Within DFT-PBE, a tin-for-aluminum substitution (site 1 of 3) in GaAl2P3 [#21] (substituted fraction x = 1/8) (remark: doubtful: it includes the strain energy of another functional's geometry) is found to have a substitution energy E_sub of 2.14 eV.
The (11-20) surface of Cd2AsI [R3m] (4.5 Å film) was studied in DFT-PBEsol, where its IP equals 5.56 eV.
Within DFT-PBE, neutral niobium on the aluminum site (site 1 of 5) in NbWAl10 [#149] (36-atom supercell, referenced to the pure elements) is found to have an E_f of -0.79 eV.
a (110)-oriented HfTiRuCu surface [#99] (t_film = 6.6 Å) was studied in SevenNet-l3i5 (machine-learned potential), where its surface energy γ equals 1.50 J/m².
The (110) surface of B2 NiAl [Pm-3m] (12.1 Å film) was studied in DFT-PBEsol, where its mean distance to the closest neighbouring atom equals 2.447 Å, its height difference between the highest and lowest nuclei in the film equals 10.29 Å and its separation of the closest pair of atoms equals 2.388 Å.
The (10-10) surface of wurtzite AlAs [P63mc] (7.0 Å film) was studied in r2SCAN+D3(BJ) (remark: doubtful: it includes the strain energy of another functional's geometry), where its surface energy γ equals 0.87 J/m².
A neutral scandium vacancy in ordered YSc0.5In0.5N2 [#166] (32-site supercell) was studied in DFT-PBEsol (remark: doubtful: the moment doesn't fit the electron count, so bands are partly filled on this k-mesh), where its total spin moment m_s of the cell equals 1.827 μB and its largest single-site spin moment (m_max) equals 0.214 μB.
a (110)-oriented TiVSi4 surface [#22] (t_film = 8.1 Å) was studied in DFT (LDA), where its DOS within ~0.2 eV of E_F equals 0.667 states/eV per atom.
Within DFT (r2SCAN), zinc-blende CuCl [#216] is found to have a VRH shear modulus G of 9.23 GPa, a Young's modulus (Voigt–Reuss–Hill average) of 26.26 GPa, a c11 of 64.02 GPa, a c12 of 53.35 GPa, a c44 of 13.31 GPa and an isotropic Poisson ratio (VRH) of 0.423. Experimentally, it has a shear modulus of 8.9 GPa, a Young's modulus of 24.8 GPa, a C11 of 45.4 GPa (cubic, single crystal, 298 K), a C12 of 36.3 GPa (cubic, single crystal, 298 K), a C44 of 15.35 GPa (sphalerite) and a Poisson's ratio of 0.396 (zincblende, Hill average from single-crystal stiffnesses, ultrasonic pulse).
Ba2FeNbO6 [#123] was studied in hybrid DFT (HSE06) (remark: not the ground state), where its largest single-site spin moment (m_max) equals 4.025 μB.
The (100) surface of Nb2VN3 [Pmn21] (7.3 Å film) was studied in DFT-PBE, where its calculated energy gap equals 0.00 eV.
Neutral sulfur on the molybdenum site (next to 2 S and 4 Se) in ordered W0.25Mo0.75S1.5Se0.5 [#25] (24-atom supercell, referenced to the pure elements) was studied in r2SCAN+D3(BJ), where its E_f equals 5.93 eV.
Within DFT-PBE, a cadmium-for-iron substitution in ScBi2FeO6 [#146] (substituted fraction x = 1/4) is found to have a lattice parameter along the a axis of 5.746 Å, a c lattice constant of 14.49 Å, a mean dopant–neighbour distance over the 6 closest atoms of 2.306 Å and a lattice volume change on a per-atom basis of 1.736 %.
Pb2TeS [P4/mmm] was studied in DFT (r2SCAN), where its highest Gamma-point phonon wavenumber of the calculated cell equals 99.74 cm^-1.
Within DFT-PBEsol, an ultrathin sheet of VSSe [#156] (4L) is found to have a DOS within ~0.2 eV of E_F of 0.789 states/eV per atom.
Within DFT-PBE, FeCoNi2B2 [Fmm2] is found to have a magnetic moment per atom of 0.53 μB/atom.